RbRhTe2 in R-3m by GGA-PBEsol → E_f -0.60 eV/atom
RbKMgH₄ in I4mm, No. 107 by GGA-PBEsol → conduction-band effective mass 0.44 m0
RuB₂ in Pmmn, No. 59 by GGA-PBEsol (remark: without LO-TO splitting) → highest phonon wavenumber at q = 0 (without LO–TO splitting) 836 cm⁻¹
BaPdBi₂ in Cmcm, No. 63 by GGA-PBEsol → atomic volume 30.0 Å³ per atom
ordered Ga₀.₇₅Al₀.₂₅P₀.₅As₀.₅ in P3m1, No. 156, under uniaxial strain of +1.6% in the [11̄00] direction by optB88-vdW → atomic volume 22.3 Å³ per atom
SnGeSi₄ in I4̄m2, No. 119, sheared by +2.4% between the [110] and [001] axes by GFN1-xTB (tight binding) → elastic strain energy 1.595 meV/atom, shear component of the stress tensor 0.921 GPa
BaPtO₃ in P6₃mc, No. 186 by r²SCAN → ⟨ε∞⟩ 4.690, long-wavelength refractive index n∞ averaged over polarisation directions 2.166, optical anisotropy Δn (ne − no) 0.553
BeAg₂SnS₄ in I4̄2m, No. 121 by MS1 → conduction-band effective mass 0.18 m0
Sr3InO in Pm-3m, +1% biaxial strain in the (001) plane by r²SCAN → atomic volume 28.3 Å³ per atom
MnMoCo₂ in P4/mmm, No. 123 by PBEsol+SOC → magnetic moment 0.27 Bohr magnetons per atom
ordered Hf₀.₅Ti₀.₅WO₄ in Imm2, No. 44, constrained to the HfZr₂TiO₈ lattice by LDA → density of states N(E) averaged over approximately EF ± 0.4 eV 0.592 states/eV per atom, highest spin magnetic moment among all atomic sites 0.000 μB
AgAuCdSiS₄ in I4̄, No. 82 by r²SCAN (remark: doubtful) → ⟨ε∞⟩ 6.810, long-wavelength refractive index n∞ averaged over polarisation directions 2.610